With r²SCAN+rVV10, we obtain for SrAl2As2 [R-3m] an electron mass (in the ab plane) of 0.24 m_e and an electron mass (along c) of 1.8 m_e.
With r2SCAN meta-GGA, we obtain for Hf4C3S [R-3m] a field gradient Vzz (S) of 3.47 ×10²¹ V/m², a field gradient's asymmetry (S) of 0.00, a quadrupole coupling size (S) of 5.83 MHz and a highest NQR line (S) of 2.91 MHz.
With r2SCAN meta-GGA, we obtain for Ta4W [I4/m] an electrons per atom (filled shells, Ta 5d) of 4.0, a band centre from the Fermi level (filled shells, Ta 5d) of -1.90 eV, an electrons per atom (filled shells, W 5d) of 5.1 and a band centre from the Fermi level (filled shells, W 5d) of -2.03 eV.
With r²SCAN+U, we obtain for NiPt2O6 [P-31m] a shear modulus of 72.4 GPa, a Young's modulus of 190 GPa, a Poisson ratio of 0.31, a density of 9.40 g/cm³, a hydrostatic bulk modulus of 157 GPa and a universal anisotropy index of 0.81.
Calculations on C11H10Cl4N2Pd [P-1] with r²SCAN+rVV10 shifted to the HSE06 gap yield an onset of direct absorption at 1 per μm of 3.65 eV, a theoretical onset above band gap of 0.07 eV, an onset of direct absorption at 10 per μm of 3.95 eV, a direct absorption at 589 nm of 0.00 per μm and an efficiency of an ideal solar cell 0.5 μm thick by direct absorption of 0.7 %.
With r²SCAN+rVV10, we obtain for RbBaTaS4 [P21/m] a field gradient Vzz (Rb) of 1.08 ×10²¹ V/m², a field gradient's asymmetry (Rb) of 0.53, a quadrupole coupling size (Rb) of 3.49 MHz, a highest NQR line (Rb) of 1.82 MHz, a field gradient Vzz (Ba) of -5.65 ×10²¹ V/m² and a field gradient's asymmetry (Ba) of 0.93.
With r2SCAN meta-GGA, we obtain for YPd8Ga4 [I4/mmm] a nearest neighbours (Pd–Ga) of 2.58 Å and a nearest neighbours (Y–Pd) of 2.96 Å.
Calculations on Li2TaO3 [C2/m] with r2SCAN meta-GGA yield a gap slope with pressure of -25.3 meV/GPa, a theoretical gap slope with log volume of 2.88 eV and a hydrostatic bulk modulus of 114 GPa.
With r2SCAN meta-GGA, we obtain for Y5Zn4Al [P4/mmm] an electrons per atom (filled shells, Y 4d) of 2.4, a band centre from the Fermi level (filled shells, Y 4d) of -1.77 eV, an electrons per atom (filled shells, Zn 3d) of 9.9, a band centre from the Fermi level (filled shells, Zn 3d) of -7.20 eV, an electrons per atom (filled shells, Al 3p) of 2.4 and a band centre from the Fermi level (filled shells, Al 3p) of -1.95 eV.
With r²SCAN shifted to the HSE06 gap, we obtain for Na2GaRhO4 [P2/m] a refractive index at 589 nm (perpendicular to the ab plane) of 1.93, a refractive index at 589 nm (along a) of 2.14 and a refractive index at 589 nm (along b) of 2.14.
Calculations on Na5Co2S5 [I4mm] with r2SCAN meta-GGA yield an energy of formation of -0.96 eV per atom.
With r2SCAN meta-GGA, we obtain for Li6Gd2UN6 [P-31m] an energy above hull of 0.0 meV/atom, a cohesive energy of 4.63 eV/atom, a density of 6.50 g/cm³ and a formation energy with spin-orbit coupling of -1.200 eV/atom.
With r2SCAN meta-GGA, we obtain for Ti2Pt9Ga [P4/mmm] a reflectance (450 nm) of 63 %, a reflectance (550 nm) of 63 %, a reflectance (633 nm) of 60 % and a reflectance (650 nm) of 59 %.
Calculations on Ti8CoGa2 [Immm] with r2SCAN meta-GGA yield a states at the Fermi level per eV per atom of its element (Ti 3d) of 0.66, a states at the Fermi level per eV per atom of its element (Co 3d) of 0.38, a states at the Fermi level per eV per atom of its element (Ga 4s) of 0.010 and a states at the Fermi level per eV per atom of its element (Ga 4p) of 0.16.
With r²SCAN+rVV10, we obtain for Rb3MgHg2Cl9 [P-3m1] an energy above hull of 37 meV/atom, a cohesive energy of 2.89 eV/atom, a density of 4.04 g/cm³ and a formation energy with spin-orbit coupling of -1.710 eV/atom.
Calculations on TlGaMo2O8 [P-3m1] with HSE06 hybrid DFT yield a theoretical band gap of 5.26 eV.
With r²SCAN+U, we obtain for CuHPO4 [R-3] a field gradient Vzz (Cu) of -17.1 ×10²¹ V/m², a field gradient's asymmetry (Cu) of 0.05, a quadrupole coupling size (Cu) of 91.0 MHz, a highest NQR line (Cu) of 45.5 MHz, a field gradient Vzz (H) of 3.25 ×10²¹ V/m² and a field gradient's asymmetry (H) of 0.12.
With r²SCAN+U, we obtain for Na7Co2O6 [Cc] a mean Bader charge (Na) of 0.85 e, a mean Bader charge (Co) of 1.17 e and a mean Bader charge (O) of -1.39 e.
With r2SCAN meta-GGA, we obtain for RhPt6Cu5 [Immm] a volume of 13.7 Å³ per atom.
Calculations on BaGa3Sn [I4mm] with r2SCAN meta-GGA yield a mean interband ε2 from 800 to 2500 nm of 32.
Calculations on MgNi3 [R-3m] with r2SCAN meta-GGA yield a net moment of 0.32 μB per atom.
With r2SCAN meta-GGA, we obtain for TiTaCu [P4/nmm] a theoretical band gap of 0.00 eV.
Calculations on Sc2RuC2 [P4/mbm] with r2SCAN meta-GGA yield a states at the Fermi level per eV per atom of its element (Sc 3d) of 0.20, a states at the Fermi level per eV per atom of its element (Ru 4d) of 0.45 and a states at the Fermi level per eV per atom of its element (C 2p) of 0.078.
Calculations on FePd8Ag2 [C2/m] with r2SCAN meta-GGA yield a volume of 15.1 Å³ per atom.